Computed values

Within r²SCAN, a neutral tantalum vacancy in hexagonal AlTa₂TiC₂ (P6₃/mmc, No. 194) (48-atom cell, from the pure elements) is found to have a ΔEf of 4.4 eV.

A neutral Ti vacancy (next to 1 C and 5 N) in Ti5VC3N3 (Pm) (24-atom cell, from the pure elements) was studied in HSE06 (remark: doubtful: it includes the strain energy of another functional's geometry), where its ΔEf equals 4.7 eV.

Within r²SCAN, a neutral copper vacancy (site 2 of 2) in monoclinic Cu₃Pd₂ (C2/m, No. 12) (30-atom cell, Cu-rich) is found to have a ΔEf of 1.2 eV.

Within r²SCAN, a neutral neptunium-on-aluminum antisite in cubic Al₂Np (Fd3̄m, No. 227) (24-atom cell, Np-rich) (remark: doubtful: it includes the strain energy of another functional's geometry) is found to have a ΔEf of 1.9 eV.

A neutral Nb vacancy in NbV2 (Fd-3m) (24-atom cell, Nb-rich) was studied in r²SCAN+SOC, where its ΔEf equals 5.6 eV.

A neutral Zr vacancy (site 3 of 4) in ScZr9In2 (P4/mmm) (24-atom cell, from the pure elements) was studied in PBEsol, where its ΔEf equals 1.9 eV.

Within r²SCAN+D3(BJ)-ATM+SOC, a neutral Al-on-Hf antisite (site 2 of 5) in Hf12ZrAl3 (P4/mmm) (32-atom cell, from the pure elements) (remark: doubtful: it includes the strain energy of another functional's geometry) is found to have a ΔEf of -0.4 eV.

Within PBEsol, a neutral molybdenum-on-copper antisite in orthorhombic Al₂CuMo (Cmmm, No. 65) (32-atom cell, from the pure elements) is found to have a ΔEf of 1.0 eV.

Within PET-OMAD-S (machine-learned potential), a neutral Ti-on-Pd antisite (site 1 of 4) in Mg2TiPd9 (P4/mmm) (48-atom cell, from the pure elements) is found to have a ΔEf of -0.7 eV.

Within r²SCAN, a neutral carbon interstitial in epsilon carbide (Fe₃C) (24-atom cell, C-rich) (remark: doubtful: the cell's symmetry or starting geometry may have kept it from a lower structure) is found to have a ΔEf of 2.0 eV.

A neutral zinc-on-silicon antisite (site 2 of 3) in monoclinic ZnRu₆Si₅ (C2/m, No. 12) (24-atom cell, from the pure elements) was studied in PBEsol, where its ΔEf equals 1.4 eV.

Within r²SCAN, a neutral zinc vacancy (site 8 of 8) in trigonal ordered ZnS₀.₁₂₅Se₀.₈₇₅ (P3m1, No. 156) (48-atom cell, from the pure elements) is found to have a ΔEf of 4.2 eV.

Within r²SCAN+D4, the neutral hydrogen interstitial in triclinic Ga₂RaSiSe₆ (P1, No. 1) (30-atom cell, from the pure elements) (remark: doubtful: it includes the strain energy of another functional's geometry) is found to have a ΔEf of 2.2 eV.

A neutral Y vacancy in Y2Ni3Cu (P63/mmc) (36-atom cell, from the pure elements) was studied in HSE06 (remark: doubtful: it includes the strain energy of another functional's geometry), where its ΔEf equals -0.4 eV.

Within PET-OMat-S+D3(BJ) (machine-learned potential), a neutral Cd-on-Hg antisite in Cd3Hg2Te5 (Cm) (30-atom cell, from the pure elements) is found to have a ΔEf of -0.5 eV.

Within rSCAN, a neutral Y-on-Sc antisite (site 2 of 2) in YSc3Al2N6 (P2/m) (24-atom cell, from the pure elements) (remark: doubtful: it includes the strain energy of another functional's geometry) is found to have a ΔEf of 0.6 eV.